Q: What does r2SCAN+rVV10 give for the reaction Si-O + H2 → Si-H + H-O of one molecule with one Si-O bond in densified vitreous SiO2 (one typical bond, r = 1.62 Å, θ(Si–O–Si) = 137°, nearest neighbors of attacked Si: 4 O, of leaving O: 2 Si) (remark: the glass is a bond-switching model)?
A: The ΔZPE of the pre-reaction complex (vs. free molecule + bare glass) is 0.14 eV, the transition-state ΔZPE with respect to the free molecule and the bare glass is 0.14 eV and the ZPVE contribution to the reaction energy ΔE_r (w.r.t. the gas-phase reactant and guest-free glass) is 0.25 eV.

Q: What does r2SCAN+rVV10 give for the reaction S-S + HBr → S-Br + H-S of one molecule with one S-S bond in GeS2 (amorphous) (one bond chosen as typical (2.06 Å), attacked S coordinated by 1 S and 1 Ge, leaving S by 1 S and 1 Ge, angle to the bond 102°) (remark: a learned potential made the glass)?
A: The ΔZPE of the pre-reaction complex (vs. free molecule + bare glass) is 0.02 eV and the ZPVE contribution to the reaction energy ΔE_r (w.r.t. the gas-phase reactant and guest-free glass) is 0.06 eV.